With ωB97M-V without VV10//ωB97X-D3(BJ), we obtain for gaseous Cr(CO)4(PMe3) (name: tetracarbonyl(trimethylphosphine)chromium) (remark: not checked against measurements) a mean static electronic polarizability volume α′ of 23.9 Å^3.
Calculations on gaseous ScCl2(NEt2) (name: dichloro(diethylamido)scandium) with ωB97M-V without VV10//ωB97X-D3(BJ) (remark: not checked against measurements) yield a mean static electronic polarizability volume α′ of 17.9 Å^3.
Calculations on gaseous YCl3(thf) (name: trichloro(tetrahydrofuran)yttrium) with ωB97M-V without VV10//ωB97X-D3(BJ) (remark: not checked against measurements) yield a mean static electronic polarizability volume α′ of 19.2 Å^3.
With ωB97M-V without VV10//ωB97X-D3(BJ), we obtain for gaseous PH2(NiPr2) (name: (diisopropylamino)phosphine) (remark: not checked against measurements) a mean static electronic polarizability volume α′ of 16.4 Å^3.
Calculations on gaseous P(SMe)3 (name: tris(methanethiolato)phosphine) with ωB97M-V without VV10//ωB97X-D3(BJ) (remark: not checked against measurements) yield a mean static electronic polarizability volume α′ of 19.6 Å^3.
Calculations on gaseous Zr(OMe)4(OMe2) (name: (dimethyl ether)tetramethoxozirconium) with ωB97M-V without VV10//ωB97X-D3(BJ) (remark: not checked against measurements) yield a mean static electronic polarizability volume α′ of 21.4 Å^3.
Calculations on gaseous La(OH)(OEt)2 (name: diethoxo(hydroxo)lanthanum) with ωB97M-V without VV10//ωB97X-D3(BJ) (remark: not checked against measurements) yield a mean static electronic polarizability volume α′ of 16.1 Å^3.
With ωB97M-V without VV10//ωB97X-D3(BJ), we obtain for gaseous La(NMe2)2(OH) (name: bis(dimethylamido)(hydroxo)lanthanum) (remark: not checked against measurements) a mean static electronic polarizability volume α′ of 18.6 Å^3.